Computed values

the Ga₀.₆₂₅In₀.₃₇₅Sb/Ga₀.₈₁₂₅In₀.₁₈₇₅Sb interface on GaSb(001) was studied in HSE06+SOC, where its electron barrier from the first layer into the second equals 0.0323 eV, its hole barrier from the first layer into the second equals 0.0640 eV, its calculated first layer's gap equals 0.329 eV and its calculated second layer's gap equals 0.425 eV.
Within HSE06+SOC, the Ga₀.₈₇₅Al₀.₁₂₅Sb/Ga₀.₈₁₂₅In₀.₁₈₇₅Sb interface on GaSb(001) is found to have an electron barrier from the first layer into the second of -0.170 eV, a hole barrier from the first layer into the second of -0.121 eV, a calculated first layer's gap of 0.716 eV and a calculated second layer's gap of 0.425 eV.
Within HSE06+SOC, the Si/Ge₀.₅₉₃₇₅Si₀.₄₀₆₂₅ interface on Si₀.₇₅Ge₀.₂₅(001) is found to have an electron barrier from the first layer into the second of 0.368 eV, a hole barrier from the first layer into the second of -0.495 eV, a calculated first layer's gap of 0.961 eV and a calculated second layer's gap of 0.834 eV.
Si0.15625Ge0.78125Sn0.0625/Ge on Si0.875Sn0.125(110) was studied in HSE06+SOC, where its electron barrier from the first layer into the second equals 0.0205 eV, its hole barrier from the first layer into the second equals -0.0189 eV, its calculated first layer's gap equals 0.600 eV and its calculated second layer's gap equals 0.602 eV.
Within HSE06+SOC, Zn0.375Cd0.625Se/Zn0.5625Cd0.4375Se0.875Te0.125 on InP(001) is found to have an electron barrier from the first layer into the second of 0.189 eV, a hole barrier from the first layer into the second of -0.207 eV, a calculated first layer's gap of 1.62 eV and a calculated second layer's gap of 1.60 eV.
In0.375Al0.1875Ga0.4375As/GaAs0.5Sb0.5 on InP(001) was studied in HSE06+SOC, where its electron barrier from the first layer into the second equals 0.239 eV, its hole barrier from the first layer into the second equals -0.424 eV, its calculated first layer's gap equals 0.926 eV and its calculated second layer's gap equals 0.741 eV.
Within HSE06+SOC, ZnS0.375Se0.4375Te0.1875/ZnSe on GaAs(001) is found to have an electron barrier from the first layer into the second of -0.0531 eV, a hole barrier from the first layer into the second of 0.231 eV, a calculated first layer's gap of 2.14 eV and a calculated second layer's gap of 2.32 eV.
Al0.1875Ga0.8125As0.25P0.75/Al0.6875Ga0.3125As on GaAs(001) was studied in HSE06+SOC, where its electron barrier from the first layer into the second equals 0.160 eV, its hole barrier from the first layer into the second equals 0.0747 eV, its calculated first layer's gap equals 1.72 eV and its calculated second layer's gap equals 1.95 eV.